First-principles data

HSE06 gives Al on Ge's site next to S on Ge's site in diamond-cubic Ge (space group Fd-3m) (in its lowest form at each charge) a min eig(P$_{ij}$), elastic dipole tensor, q = +1, E$_F$ − E$_{VBM}$ = 0 (positive for expansion) of -0.3 eV, a middle of the three eigenvalues of the elastic dipole P, charge state q = +1, Fermi level pinned at the VBM, P > 0 for expansion of 1.5 eV and a largest principal value of the elastic dipole tensor in charge state +1 with the Fermi level at the VBM (positive for lattice expansion) of 1.5 eV.
HSE06 gives the Sc$_{Al}$–Si$_{Al}$ center in 2H-aluminum nitride (lowest-energy structure taken separately for each charge) (remark: not checked against measurements) a min eig(P$_{ij}$), elastic dipole tensor, q = +1, E$_F$ − E$_{VBM}$ = 0 (positive for expansion) of 1.7 eV, a middle of the three eigenvalues of the elastic dipole P, charge state q = +1, Fermi level pinned at the VBM, P > 0 for expansion of 4.1 eV and a largest principal value of the elastic dipole tensor in charge state +1 with the Fermi level at the VBM (positive for lattice expansion) of 7.3 eV.